First-principles data

B–O bond scission of BO* to B* + O* over Ru(10-15) by r²SCAN+rVV10//rev-vdW-DF2 (remark: not checked against measurements) → reaction energy (each species adsorbed separately) 0.38 eV
a-HfO2 with a surface OH coverage of 6.7 per nm², reaction O-H* + HfCp2Me2 → O-Hf(C5H5)2Me* + CH4 (HfCp2Me2 = bis(cyclopentadienyl)dimethylhafnium) at a full inhibitor layer of trimethoxy(propyl)silane (bound by Si(nPr)(OMe)3 + H* → SiC5H13O2* + CH4O; 2.5 per nm²), less one molecule per cell,, slab cell with a surface area of 1.19 nm² by ωB97M-V//r²SCAN+rVV10 (remark: not checked against measurements; one patch of a glass that a learned potential made) → transition-state energy (relative to the separated reactants) 0.32 eV, activation barrier (from the adsorbed state) 1.51 eV, shift of the transition-state energy by the inhibitor (inhibited less uninhibited surface, each at its best site) 0.65 eV, reaction energy (from the separated reactants to the adsorbed products) -1.79 eV, reaction energy (from the separated reactants to the separated products) -1.79 eV
a-InGaO (In:Ga = 1:1), In atom (neighbours O at 2.04, 2.12, 2.16, 2.21 and 2.23 Å; nearest metal Ga at 2.97 Å; 4.86 Å from the defect) at an O vacancy (charge +1; the missing O was bonded to 2 In and 1 Ga; nearest metals Ga at 1.7 Å, In at 1.9 Å, In at 2.7 Å, Ga at 3.1 Å and Ga at 3.2 Å) by DFT-r2SCAN (remark: not checked against measurements; a learned potential made the glass; this method's Ga and In couplings were 30 to 70% too small in two measured radicals; the isotropic part lacks core polarization; this form is never the stable one in HSE06) → isotropic ¹¹⁵In hyperfine coupling 71.7 MHz, principal ¹¹⁵In hyperfine value (smallest in size) 68.7 MHz, principal ¹¹⁵In hyperfine value (middle in size) 69.0 MHz, principal ¹¹⁵In hyperfine value (largest in size) 77.2 MHz
Pca21-phase HfO2 doped with 12.5% Y and 6.25% Si (cation-site basis) and containing 3.12% compensating O vacancies (O-site basis), zero stress, single Hf26Y4Si2O62 SQS, single domain, axis 1 ∥ long axis, axis 3 ∥ P (fluorite reference) by DFT-PBEsol (remark: not checked against measurements; the polar phase is strongly distorted) → piezoelectric constant d31 -7.4 pm/V, piezoelectric constant d32 -2.5 pm/V, piezoelectric constant d15 -0.4 pm/V, piezoelectric constant d24 11.1 pm/V
gas-phase reaction HfI4 + CH3OH → Hf(CH3O)I3 + HI by transition-state theory with Eckart tunneling on r²SCAN-D4//ωB97X-D3(BJ) (remark: the same calculation in ωB97M-V missed its lab check on rates) → log10 of the rate constant in cm³ molecule⁻¹ s⁻¹ (100 °C, high-pressure limit) -13.5, log10 of the rate constant in cm³ molecule⁻¹ s⁻¹ (200 °C, high-pressure limit) -13.5, log10 of the rate constant in cm³ molecule⁻¹ s⁻¹ (300 °C, high-pressure limit) -13.5, log10 of the rate constant in cm³ molecule⁻¹ s⁻¹ (400 °C, high-pressure limit) -13.5
gaseous AsPhCl2⁺, doublet, cation of: dichloro(phenyl)arsine by ωB97X-D3(BJ) → As-C distance (center to ligand) 1.881 Å, As-Cl distance (center to ligand) 2.088 Å, C-As-Cl angle 110 degrees, Cl-As-Cl angle 108 degrees
(Be, F) co-doped rutile TiO2 with 1 Be replacing Ti and 2 F replacing O in 8 formula units, lowest-energy config. found, stress = 0, SG Cm, ideal rutile axes, a ≤ b by r²SCAN+rVV10 (remark: not checked against measurements; undoped rutile TiO2 comes out much too soft; includes local shifts around the defects) → mean polar displacement of Ti along a 0.039 Å, mean polar displacement of Ti along b 0.000 Å, mean polar displacement of Ti along c 0.000 Å
amorphous In-Ga-Zn oxide (In:Ga:Zn = 2:1:1), O atom (bonded to 2 In and 1 Ga; 2.35 Å from the defect) at an O vacancy holding two H (charge +2; as one H on metal and a hydroxyl; the missing O was bonded to 1 In, 1 Ga and 2 Zn; nearest metals In at 1.8 Å, Zn at 2.0 Å, Zn at 2.2 Å, Ga at 2.4 Å and Zn at 3.6 Å) by HSE06 on r²SCAN geometries (remark: such values missed their lab check; a learned potential made the glass) → quadrupole coupling C_Q of ¹⁷O -5.39 MHz